Simulation summary

When tetragonal ZrOS in P4/nmm is calculated with r²SCAN+rVV10, the ΔHf is -2.8 eV per atom. When the (221) CsCl-type InPd surface is calculated with DFT-r2SCAN, the WF is 4.4 eV. We ran r²SCANh on Zn2Zr3O8 in P63mc (remark: without LO-TO splitting) and found that its ω_max(Γ) is 682 1/cm. When monoclinic CdCu₂SiTe₂S₂ in C2, #5 (temperature: 300, mass of: S, mass: 127.6) is calculated with Boltzmann equation in r²SCAN, with S's mass set to 127.6, the directionally averaged κL at room temperature from the r2SCAN phonon BTE with one element's mass altered is 3.38 W m-1 K-1, the phonon thermal conductivity κph in the highest-κ direction at room temperature, from the Boltzmann equation with r2SCAN and a modified mass for one element is 3.73 W m-1 K-1, the r2SCAN BTE phonon thermal conductivity κph in the direction of poorest heat conduction at room temperature, with one element assigned a different mass is 2.93 W m-1 K-1, the r2SCAN-BTE phonon thermal conductivity anisotropy factor (highest/lowest direction) at room temperature after changing the atomic mass of one element is 1.27, the isotopically pure average lattice thermal conductivity at room temperature (r2SCAN, BTE, one element's mass changed) is 3.41 W m-1 K-1 and the average phonon linewidth-to-frequency ratio at room temperature from the r2SCAN Boltzmann transport equation with the mass of one element modified is 2.09 %. When Sr5Bi3N in I4/mcm is calculated with BSE on r²SCAN, the X-ray linear dichroism (XLD) at the nitrogen K edge is 0.90 Mb and the redshift of the first nitrogen K-edge peak from the conduction band onset by the Bethe-Salpeter equation is -1.6 eV. We ran DFT-r2SCAN on the (31-1) surface of La2Rh2Sn in C2/c and found that its surface energy per unit area is 1.0 J m⁻². We ran PBEsol, with the gap widened to HSE06's on GaAl3P4 in P-43m and found that its ion-clamped dielectric constant (Eg increased to the HSE06 value) is 7.8 and its static relative permittivity εr with the bandgap opened to match HSE06 is 10.0. We ran DFT-HSE06 on triclinic In₂O₅P in P-1, #2 and found that its theoretical min. direct gap is 3.72 eV. When the (0001) surface of CsRb2Ho(PO4)2 in P-3m1 is calculated with DFT-r2SCAN, the surface energy per unit area is 0.3 J m⁻². When cubic Mo₇Nb₉ in Pm-3m, #221 is calculated with DFT-r2SCAN, the e-ph-limited resistivity at room temperature, minimised over current direction is 5.66 μΩ·cm. We ran Boltzmann equation in r²SCAN, with Bi's mass set to 50.9 on BiScO4 in P2/c (temperature: 300, mass of: Bi, mass: 50.9) and found that its directionally averaged κL at room temperature from the r2SCAN phonon BTE with one element's mass altered is 14.23 W m-1 K-1, its phonon thermal conductivity κph in the highest-κ direction at room temperature, from the Boltzmann equation with r2SCAN and a modified mass for one element is 15.19 W m-1 K-1, its r2SCAN BTE phonon thermal conductivity κph in the direction of poorest heat conduction at room temperature, with one element assigned a different mass is 13.39 W m-1 K-1, its r2SCAN-BTE phonon thermal conductivity anisotropy factor (highest/lowest direction) at room temperature after changing the atomic mass of one element is 1.13, its isotopically pure average lattice thermal conductivity at room temperature (r2SCAN, BTE, one element's mass changed) is 14.24 W m-1 K-1 and its average phonon linewidth-to-frequency ratio at room temperature from the r2SCAN Boltzmann transport equation with the mass of one element modified is 1.18 %. When the (150) orthorhombic MnLaSi₂ surface in Cmcm, #63 is calculated with DFT-r2SCAN, the surface energy per unit area is 1.0 J m⁻². We ran r²SCAN+rVV10 on the (010) surface of Mg2PN3 in Cmc21 and found that its surface energy per unit area is 1.8 J m⁻². We ran DFT-PBEsol on orthorhombic MoTaTe₄ in Pmn2₁, #31 and found that its smallest principal value of the phonon-limited resistivity tensor at room temperature with spin-orbit coupling (SOC) is 35.93 μΩ·cm, its resistivity anisotropy ρ_max/ρ_min with SOC is 7.54, its ρph(77 K) from Ziman's formula (SOC included) is 13.23 μΩ·cm, its temperature coefficient of resistivity (TCR) due to electron-phonon scattering at room temperature, including spin-orbit interaction is 0.352 % per K, its τ_Drude (300 K, SOC) is 14.1 fs and its plasma frequency (PBEsol+SOC) is 2.21 eV. When orthorhombic Ti₃SiN in Cmcm, #63 is calculated with DFT-r2SCAN, the volume is 13 Å^3/atom. We ran rev-vdW-DF2 on BiSbTe3 in R3m and found that its magnetic moment is 0.0 Bohr magnetons per atom.